Simulation summary

compound  system  functional  remark  average phonon-defect scattering rate at 0.5 THz due to force-constant changes only [ns⁻¹]  average phonon-defect scattering rate at 1 THz due to force-constant changes only [ns⁻¹]  average phonon-defect scattering rate at 1.5 THz due to force-constant changes only [ns⁻¹]  average phonon-defect scattering rate at 2 THz due to force-constant changes only [ns⁻¹]  average phonon-defect scattering rate at 3 THz due to force-constant changes only [ns⁻¹]
zinc-blende AlSb  carbon on the aluminum site (CAl), charge -1, no free-carrier scattering, 1e20 defects/cm³  r²SCAN + T-matrix and Boltzmann transport  this method missed its lab check on dopants that give free carriers; the defect's scattering is probably a little low  0.089  1.8  16  26  18